Simulation summary

reaction (Cp)* → cyclo[CCHCHCHCH]* + H* on Si-terminated HfSi(210) (axes b < c < a) | RPBE//rev-vdW-DF2 (remark: not checked against measurements) | reaction energy at infinite separation of the adsorbed species 0.35 eV
bilayer of a-Al2O3 on top of a-InGa3Zn2O8, Zn atom (bonded to 4 O at 2.00 to 2.05 Å; bonded to the added O; 5.9 Å into the amorphous InGa3Zn2O8 from the interface) at interstitial O (charge -2; 6.5 Å into the amorphous InGa3Zn2O8 from the interface) in a stack | PBEsol ΔSCF on HSE06 geometries (remark: atoms' shifts narrowly missed their lab check; one small model of the interface; includes a wider rearrangement of the stack; atoms move off their sites) | core-level shift (CLS) of Zn 2p from its mean binding energy inside the pristine (defect-free) amorphous InGa3Zn2O8 -0.04 eV | zinc 2p chemical shift excluding final-state screening, referred to the average photoemission line inside the amorphous InGa3Zn2O8 film without the defect -0.17 eV | core-hole relaxation contribution to the Zn 2p chemical shift vs. the defect-free a-InGa3Zn2O8 interior average 0.13 eV
low quartz (SiO2), complex of a S substitutional on O and the Li interstitial, N↑ − N↓ equivalent to 0 μB at q = +1 and 1 μB at q = 0 | HISS (remark: one charge is never the lowest (negative U); the pair isn't bound at some charges; this method missed its lab check) | (+/0) thermodynamic transition level above the valence band edge 7.65 eV | (+/0) thermodynamic transition level below the conduction band edge 1.32 eV
InGaZnO4 (space group P2/m), Li on Zn's site next to W on In's site, Ga and Zn ordered in rows, charge 0, spin 1, on the In site with 6 O at a mean 2.19 Å, about C1 symmetry, nucleus: In with 6 O at 2.15 to 2.25 Å, 3.3 Å from the atom with the most spin | PBEsol on HSE06 geometries (remark: sensitive to the k-mesh) | ¹¹⁵In nuclear quadrupole coupling constant 151 MHz | net spin within the atom's Voronoi cell 0.033 electrons
SrF2 (space group Fm-3m), fluorite structure, uniaxial tension along [100], all other stress components relaxed | PBEsol | Cauchy stress at 15% tensile strain 14.9 GPa
bare GaN(10-10) surface, band of the rock of CH3 bonded to Si (the highest in wavenumber of 3 such; 3 modes per cell) at the reacting site after the step SiMe3(NMe2) → SiMe3* + NMe2*, in-plane cell area of 1.0 nm² | rev-vdW-DF2 (remark: the product may have lower forms) | intensity-weighted ⟨ν̃_harm⟩ 818 cm^-1
Mo(NH2)Br3(a) + H(a) → Mo(NH2)Br2(a) + HBr(a) step on a β-Mo2N(001) slab with both Mo and N in the terminating layer | rev-vdW-DF2 (remark: this method puts whole depositions too far uphill) | reaction energy at infinite separation of the adsorbed species 2.23 eV
amorphous indium gallium zinc oxide with an atomic ratio of In:Ga:Zn = 3:1:1, O atom (bonded to 1 In and 2 Ga; 2.56 Å from the defect) at interstitial H (charge -1; as a hydroxyl; nearest metals Ga at 2.4 Å, Zn at 2.5 Å, In at 2.6 Å, In at 2.8 Å and In at 2.9 Å) | r²SCAN (remark: such values missed their lab check; a learned potential made the glass; it may ionize in a larger cell; metals trap two of the electrons, and in HSE06 such forms are almost never as stable as charge +1; includes a lasting rearrangement of the glass) | ¹⁷O quadrupolar coupling constant C_Q 6.08 MHz | EFG tensor asymmetry 0.38
OsAl (space group Pm-3m), Fe substitutional on Os, rich limits from the elemental reference phases or the onset of spontaneous vacancy formation, neglecting secondary compound phases | optB86b-vdW on r2SCAN geometries (remark: not checked against measurements) | Fe impurity formation energy in the Os-rich limit, referenced to bulk Fe 0.34 eV | Fe impurity formation energy in the Al-rich limit, referenced to bulk Fe -0.40 eV
amorphous Al2O3 film on a β-Ga2O3(-201) substrate, Al atom (bonded to 4 O at 1.73 to 1.81 Å; 2.1 Å from the defect's centre; 4.0 Å into the amorphous Al2O3 from the interface) at an O vacancy (charge +2; 4.4 Å into the amorphous Al2O3 from the interface) in a stack | HSE06 ΔSCF (remark: atoms' shifts narrowly missed their lab check; one small model of the interface; the glass has partly ordered; the frozen core made Al's shifts 12% off in test molecules) | core-level shift (CLS) of Al 2p from its mean binding energy inside the pristine (defect-free) amorphous Al2O3 1.45 eV
Ni(tmeda)Cl2 adsorbed on Al-terminated NiAl(100), tmeda: tetramethylethylenediamine | RPBE//rev-vdW-DF2 (remark: the same calculation in rev-vdW-DF2 missed its lab check; may be bound too weakly, as this method favours another spin; some starts fell apart, so it may be short-lived) | E_ad (negative = bound) -3.30 eV | formation energy relative to Ni(s), CH4(g), NH3(g), HCl(g) and H2(g) 3.54 eV
tetragonal rutile SnO2, complex of a F substitutional on O and a Ga substitutional on Sn, charge +1, spin 1/2, about Cs symmetry, nucleus: F with 2 Sn at 2.14 to 2.15 Å and 1 Ga at 2.36 Å, part of the defect, 3.17 Å from the atom with the most spin | r2SCAN on HSE06 geometries (remark: in a test radical the isotropic part was over 25% off the all-electron value) | a_iso(¹⁹F) -5.34 MHz | ¹⁹F dipolar hyperfine coupling T (A∥ = A_iso + 2T) 0.51 MHz